Compound & Case & Method & Remark & Result \\
\hline
H-covered AlN(0001) & reaction CH3(g) + H* → CH4(g) (abstraction by a radical) at a surface Al atom, H on three top atoms in four, 1.00 nm² cell & r2SCAN+rVV10 & not checked against measurements & adsorption energy before reaction (negative if bound) -1.07 eV; reaction energy (from the separated reactants to the separated products) -0.96 eV; reaction energy (from the separated reactants to the adsorbed products, before desorption) -1.55 eV; desorption energy of the gaseous product 0.59 eV \\
SiO2 (amorphous, F coverage 4.1 nm⁻²) & etch step (*O)SiF3 + H2O(g) → *OH + SiF3(OH)(g) (H2O breaking the last Si-O back bond; once the site has reacted with 1 HF), Si site, reactant r(Si-F) = 1.56, 1.57, 1.57 Å and r(Si-O) = 1.61 Å, rupture of the 1.61 Å bond, A_cell = 1.45 nm² & r2SCAN+rVV10 & not checked against measurements; one patch of a glass that a learned potential made; one site of one small amorphous model; the surface is metastable, as it has a lower form & adsorption energy before reaction (negative if bound) -0.36 eV; reaction energy (from the separated reactants to the separated products) 0.15 eV; reaction energy (from the separated reactants to the separated products, at the best site found) 0.09 eV; reaction energy (from the separated reactants to the adsorbed products, before desorption) -0.53 eV; desorption energy of the gaseous product 0.68 eV \\
alpha-AlF3 (01-12) slab with one surplus AlF3 formula unit on the surface & ligand transfer F* + HBr → Br* + HF, which hands Br to the added Al atom (originally bonded to 5 F), A = 1.92 nm² per surface cell & RPBE//r2SCAN+rVV10 & not checked against measurements & adsorption energy before reaction (negative if bound) -0.25 eV; reaction energy (from the separated reactants to the separated products) 0.34 eV; reaction energy (from the separated reactants to the adsorbed products, before desorption) 0.31 eV; desorption energy of the gaseous product 0.02 eV \\
clean (001) surface of silicon with 2×1 periodicity & reaction AsH2C(CH3)3(g) → AsHC(CH3)3* + H* (dissociative adsorption; AsHC(CH3)3 goes to the Si atom and H to the Ge atom) at neighbouring atoms of two dimers in one row (bare Si and bare Ge), lateral cell area of 2.36 nm² & r2SCAN+rVV10 & not checked against measurements & adsorption energy before reaction (negative if bound) -1.47 eV \\